crystal & symmetry & system & functional & remark & result \\
\hline
Ta$_{2}$V$_{3}$Rh & R-3m & - & r2SCAN & - & elastic tensor component C$_{33}$ 392.0 GPa; elastic tensor component C$_{44}$ 83.01 GPa; Voigt-Reuss-Hill Poisson ratio ν$_{VRH}$ 0.333; longitudinal sound speed in the polycrystalline material 5.503 km s⁻¹; aggregate shear-wave velocity V$_{S}$ 2.755 km s⁻¹; Debye temperature derived from elastic moduli 373.3 K \\
Mg$_{7}$Ga & P-6m2 & - & r2SCAN & - & elastic tensor component C$_{33}$ 65.13 GPa; elastic tensor component C$_{44}$ 20.29 GPa; Voigt-Reuss-Hill Poisson ratio ν$_{VRH}$ 0.324; longitudinal sound speed in the polycrystalline material 5.321 km s⁻¹; aggregate shear-wave velocity V$_{S}$ 2.718 km s⁻¹; Debye temperature derived from elastic moduli 327.1 K \\
alpha-YSF & P4/nmm & - & r2SCAN & - & elastic tensor component C$_{33}$ 176.7 GPa; elastic tensor component C$_{44}$ 59.43 GPa; Voigt-Reuss-Hill Poisson ratio ν$_{VRH}$ 0.273; longitudinal sound speed in the polycrystalline material 6.394 km s⁻¹; aggregate shear-wave velocity V$_{S}$ 3.574 km s⁻¹; Debye temperature derived from elastic moduli 467.9 K \\
WTa$_{5}$Ti$_{2}$ & P-4m2 & - & HSE06 & - & elastic tensor component C$_{33}$ 259.0 GPa; elastic tensor component C$_{44}$ 59.34 GPa; Voigt-Reuss-Hill Poisson ratio ν$_{VRH}$ 0.374; longitudinal sound speed in the polycrystalline material 4.443 km s⁻¹; aggregate shear-wave velocity V$_{S}$ 1.994 km s⁻¹; Debye temperature derived from elastic moduli 257.3 K \\
RbLi2SbCl6 & R-3 & - & PBEsol & - & elastic tensor component C$_{33}$ 23.75 GPa; elastic tensor component C$_{44}$ 5.18 GPa; Voigt-Reuss-Hill Poisson ratio ν$_{VRH}$ 0.284; longitudinal sound speed in the polycrystalline material 3.190 km s⁻¹; aggregate shear-wave velocity V$_{S}$ 1.752 km s⁻¹; Debye temperature derived from elastic moduli 190.1 K \\
TaNbInGe & P-3m1 & - & HSE06 & doubtful: it relaxed to a cell whose proportions differ from the given one's by over 8% & elastic tensor component C$_{33}$ 172.5 GPa; elastic tensor component C$_{44}$ 113.0 GPa; Voigt-Reuss-Hill Poisson ratio ν$_{VRH}$ 0.365; longitudinal sound speed in the polycrystalline material 4.149 km s⁻¹; aggregate shear-wave velocity V$_{S}$ 1.913 km s⁻¹; Debye temperature derived from elastic moduli 238.8 K \\
Mg$_{3}$Ni$_{2}$In$_{2}$ & R-3m & - & r2SCAN & - & elastic tensor component C$_{33}$ 108.8 GPa; elastic tensor component C$_{44}$ 32.88 GPa; Voigt-Reuss-Hill Poisson ratio ν$_{VRH}$ 0.309; longitudinal sound speed in the polycrystalline material 4.592 km s⁻¹; aggregate shear-wave velocity V$_{S}$ 2.415 km s⁻¹; Debye temperature derived from elastic moduli 309.2 K \\
Sc$_{2}$FeAl$_{4}$Sn$_{2}$ & I4/mmm & - & r2SCAN & - & elastic tensor component C$_{33}$ 180.9 GPa; elastic tensor component C$_{44}$ 30.89 GPa; Voigt-Reuss-Hill Poisson ratio ν$_{VRH}$ 0.270; longitudinal sound speed in the polycrystalline material 5.684 km s⁻¹; aggregate shear-wave velocity V$_{S}$ 3.189 km s⁻¹; Debye temperature derived from elastic moduli 396.9 K \\
Na5PO4Te & P4/nmm & - & BEEF-vdW & - & elastic tensor component C$_{33}$ 47.78 GPa; elastic tensor component C$_{44}$ 25.20 GPa; Voigt-Reuss-Hill Poisson ratio ν$_{VRH}$ 0.276; longitudinal sound speed in the polycrystalline material 4.910 km s⁻¹; aggregate shear-wave velocity V$_{S}$ 2.733 km s⁻¹; Debye temperature derived from elastic moduli 336.4 K \\
Ba3ZnO4 & R-3c & - & PBEsol & - & elastic tensor component C$_{33}$ 105.6 GPa; elastic tensor component C$_{44}$ 32.36 GPa; Voigt-Reuss-Hill Poisson ratio ν$_{VRH}$ 0.311; longitudinal sound speed in the polycrystalline material 4.490 km s⁻¹; aggregate shear-wave velocity V$_{S}$ 2.353 km s⁻¹; Debye temperature derived from elastic moduli 298.6 K \\
SrNiSn$_{2}$Ge & I4mm & - & HSE06 & - & elastic tensor component C$_{33}$ 119.2 GPa; elastic tensor component C$_{44}$ 38.35 GPa; Voigt-Reuss-Hill Poisson ratio ν$_{VRH}$ 0.266; longitudinal sound speed in the polycrystalline material 4.242 km s⁻¹; aggregate shear-wave velocity V$_{S}$ 2.395 km s⁻¹; Debye temperature derived from elastic moduli 281.1 K \\
chalcopyrite CuAlSe2 & I-42d & - & PBEsol & - & elastic tensor component C$_{33}$ 99.01 GPa; elastic tensor component C$_{44}$ 40.50 GPa; Voigt-Reuss-Hill Poisson ratio ν$_{VRH}$ 0.323; longitudinal sound speed in the polycrystalline material 4.828 km s⁻¹; aggregate shear-wave velocity V$_{S}$ 2.469 km s⁻¹; Debye temperature derived from elastic moduli 297.3 K \\
CrPt2Al4 & R-3m & - & r2SCAN & - & elastic tensor component C$_{33}$ 304.5 GPa; elastic tensor component C$_{44}$ 80.47 GPa; maximum atom-resolved spin moment 3.272 μB; Voigt-Reuss-Hill Poisson ratio ν$_{VRH}$ 0.258; longitudinal sound speed in the polycrystalline material 5.716 km s⁻¹; aggregate shear-wave velocity V$_{S}$ 3.265 km s⁻¹ \\
KIrO$_{2}$ & P-3m1 & - & HSE06 & - & elastic tensor component C$_{33}$ 247.4 GPa; elastic tensor component C$_{44}$ 24.35 GPa; Voigt-Reuss-Hill Poisson ratio ν$_{VRH}$ 0.307; longitudinal sound speed in the polycrystalline material 4.928 km s⁻¹; aggregate shear-wave velocity V$_{S}$ 2.598 km s⁻¹; Debye temperature derived from elastic moduli 365.4 K \\
Ni$_{3}$In$_{2}$ & P-3m1 & - & r2SCAN & - & elastic tensor component C$_{33}$ 196.2 GPa; elastic tensor component C$_{44}$ 46.58 GPa; Voigt-Reuss-Hill Poisson ratio ν$_{VRH}$ 0.414; longitudinal sound speed in the polycrystalline material 4.276 km s⁻¹; aggregate shear-wave velocity V$_{S}$ 1.638 km s⁻¹; Debye temperature derived from elastic moduli 221.9 K \\
YScTe & P4/nmm & - & r2SCAN & - & elastic tensor component C$_{33}$ 117.4 GPa; elastic tensor component C$_{44}$ 43.58 GPa; Voigt-Reuss-Hill Poisson ratio ν$_{VRH}$ 0.274; longitudinal sound speed in the polycrystalline material 4.618 km s⁻¹; aggregate shear-wave velocity V$_{S}$ 2.576 km s⁻¹; Debye temperature derived from elastic moduli 291.5 K \\
Sc$_{3}$Pd$_{2}$In$_{4}$ & P-6 & - & PBEsol & - & elastic tensor component C$_{33}$ 116.8 GPa; elastic tensor component C$_{44}$ 67.95 GPa; Voigt-Reuss-Hill Poisson ratio ν$_{VRH}$ 0.270; longitudinal sound speed in the polycrystalline material 4.679 km s⁻¹; aggregate shear-wave velocity V$_{S}$ 2.626 km s⁻¹; Debye temperature derived from elastic moduli 321.2 K \\
CdZrN2 & I41/amd & - & r2SCAN & - & elastic tensor component C$_{33}$ 193.3 GPa; elastic tensor component C$_{44}$ 104.5 GPa; aggregate shear-wave velocity V$_{S}$ 3.476 km s⁻¹; Debye temperature derived from elastic moduli 490.9 K \\
ZrW$_{2}$ & P6$_{3}$/mmc & at the lattice parameters of TiW$_{2}$ & r2SCAN & - & elastic tensor component C$_{33}$ 436.2 GPa; elastic tensor component C$_{44}$ 83.16 GPa; Voigt-Reuss-Hill Poisson ratio ν$_{VRH}$ 0.344; longitudinal sound speed in the polycrystalline material 5.388 km s⁻¹; aggregate shear-wave velocity V$_{S}$ 2.629 km s⁻¹; Debye temperature derived from elastic moduli 340.8 K \\
VRuCoCd & P4mm & - & PBEsol & - & elastic tensor component C$_{33}$ 215.4 GPa; elastic tensor component C$_{44}$ 84.29 GPa; Voigt-Reuss-Hill Poisson ratio ν$_{VRH}$ 0.324; longitudinal sound speed in the polycrystalline material 5.435 km s⁻¹; aggregate shear-wave velocity V$_{S}$ 2.776 km s⁻¹; Debye temperature derived from elastic moduli 386.6 K \\
Mn$_{2}$C & P6$_{3}$/mmc & at the lattice parameters of Mn$_{2}$N & r2SCAN & - & elastic tensor component C$_{33}$ 854.0 GPa; elastic tensor component C$_{44}$ 230.9 GPa; Voigt-Reuss-Hill Poisson ratio ν$_{VRH}$ 0.231; longitudinal sound speed in the polycrystalline material 9.248 km s⁻¹; aggregate shear-wave velocity V$_{S}$ 5.468 km s⁻¹; Debye temperature derived from elastic moduli 880.7 K \\
CaOsCoC$_{2}$ & I-4m2 & - & r2SCAN & - & elastic tensor component C$_{33}$ 176.2 GPa; elastic tensor component C$_{44}$ 8.87 GPa; Voigt-Reuss-Hill Poisson ratio ν$_{VRH}$ 0.349 \\
PbHgS$_{2}$ & P3m1 & - & PBEsol & - & elastic tensor component C$_{33}$ 83.34 GPa; elastic tensor component C$_{44}$ 11.29 GPa; Voigt-Reuss-Hill Poisson ratio ν$_{VRH}$ 0.365; longitudinal sound speed in the polycrystalline material 3.110 km s⁻¹; aggregate shear-wave velocity V$_{S}$ 1.434 km s⁻¹; Debye temperature derived from elastic moduli 162.3 K \\
Hf$_{2}$ScN & P6$_{3}$/mmc & - & PBEsol & - & elastic tensor component C$_{33}$ 240.2 GPa; elastic tensor component C$_{44}$ 57.61 GPa; Voigt-Reuss-Hill Poisson ratio ν$_{VRH}$ 0.249; longitudinal sound speed in the polycrystalline material 4.771 km s⁻¹; aggregate shear-wave velocity V$_{S}$ 2.759 km s⁻¹; Debye temperature derived from elastic moduli 353.1 K \\
Hf$_{2}$Pd$_{3}$Ag & P4mm & - & PBEsol & - & elastic tensor component C$_{33}$ 276.3 GPa; elastic tensor component C$_{44}$ 71.71 GPa; Voigt-Reuss-Hill Poisson ratio ν$_{VRH}$ 0.335; longitudinal sound speed in the polycrystalline material 4.433 km s⁻¹; aggregate shear-wave velocity V$_{S}$ 2.210 km s⁻¹; Debye temperature derived from elastic moduli 288.4 K \\
Zr$_{3}$NbFe$_{2}$ & P4/mmm & at the lattice parameters of Ti$_{3}$NbFe$_{2}$ & PBEsol & - & elastic tensor component C$_{33}$ 315.4 GPa; elastic tensor component C$_{44}$ 85.00 GPa; Voigt-Reuss-Hill Poisson ratio ν$_{VRH}$ 0.394; longitudinal sound speed in the polycrystalline material 6.353 km s⁻¹; aggregate shear-wave velocity V$_{S}$ 2.656 km s⁻¹; Debye temperature derived from elastic moduli 371.6 K \\
COS & R3m & - & PBEsol+D3(BJ) & - & elastic tensor component C$_{33}$ 33.52 GPa; elastic tensor component C$_{44}$ 2.32 GPa; Voigt-Reuss-Hill Poisson ratio ν$_{VRH}$ 0.264 \\
NbTaGe & I4/mmm & - & HSE06 & - & elastic tensor component C$_{33}$ 392.5 GPa; elastic tensor component C$_{44}$ 50.05 GPa; Voigt-Reuss-Hill Poisson ratio ν$_{VRH}$ 0.352 \\
Hf$_{2}$AuNiCu$_{2}$In$_{2}$ & P-4m2 & - & r2SCAN & - & elastic tensor component C$_{33}$ 173.6 GPa; elastic tensor component C$_{44}$ 82.86 GPa; Voigt-Reuss-Hill Poisson ratio ν$_{VRH}$ 0.343; longitudinal sound speed in the polycrystalline material 4.185 km s⁻¹; aggregate shear-wave velocity V$_{S}$ 2.046 km s⁻¹; Debye temperature derived from elastic moduli 268.3 K \\
Ti2N2Se & P63/mmc & on the lattice of Hf2N2Se & PBEsol & - & elastic tensor component C$_{33}$ 93.23 GPa; elastic tensor component C$_{44}$ 27.98 GPa; Voigt-Reuss-Hill Poisson ratio ν$_{VRH}$ 0.279; longitudinal sound speed in the polycrystalline material 4.850 km s⁻¹; aggregate shear-wave velocity V$_{S}$ 2.687 km s⁻¹; Debye temperature derived from elastic moduli 365.0 K \\
Pd4CuNiIn6 & I4/mmm & - & r2SCAN & - & elastic tensor component C$_{33}$ 150.5 GPa; elastic tensor component C$_{44}$ 55.75 GPa; Voigt-Reuss-Hill Poisson ratio ν$_{VRH}$ 0.378; longitudinal sound speed in the polycrystalline material 4.127 km s⁻¹; aggregate shear-wave velocity V$_{S}$ 1.828 km s⁻¹; Debye temperature derived from elastic moduli 239.2 K \\
Sc$_{2}$In$_{3}$YN$_{6}$ & P3m1 & - & N12 & - & elastic tensor component C$_{33}$ 345.7 GPa; elastic tensor component C$_{44}$ 86.02 GPa; Voigt-Reuss-Hill Poisson ratio ν$_{VRH}$ 0.265; longitudinal sound speed in the polycrystalline material 6.864 km s⁻¹; aggregate shear-wave velocity V$_{S}$ 3.882 km s⁻¹; Debye temperature derived from elastic moduli 558.2 K \\